Simulation summary

Formula  Case  Method  Remark  log10 of the attempt frequency for reaction from the adsorbed state in s⁻¹ at 250 °C  lg(k/s⁻¹) for the reaction starting from the adsorbed state, 250 °C
clean Ru(0001)  reaction [C2H3O2]* + Hf(NO3)4 → NO3* + [C2H3O2]Hf(NO3)3* at a full inhibitor layer of acetic acid (bound by AcOH → C2H3O2* + ½ H2; 7.6 per nm²), 1.57 nm² cell, gas at 10 Pa  transition-state theory on r²SCAN+rVV10  not checked against measurements; an inhibitor lifts off the surface, over an unknown barrier; an unconfirmed saddle; the adsorbed precursor is ionized, so this holds only at about one per cell; with estimated vibrations  12.0  6.0
amorphous SiO2 with 4.1 OH per nm²  reaction O-H* + HfCpCl3 → O-Hf(C5H5)Cl2* + HCl (HfCpCl3 = trichloro(cyclopentadienyl)hafnium) at a full inhibitor layer of acetic acid (bound by AcOH + OH* → C2H3O2* + H2O; 3.4 per nm²), 1.45 nm² cell, gas at 10 Pa  transition-state theory on r²SCAN+rVV10  not checked against measurements; an unconfirmed saddle; one patch of a glass that a learned potential made; the slab has a lower form; with estimated vibrations  13.2  -1.1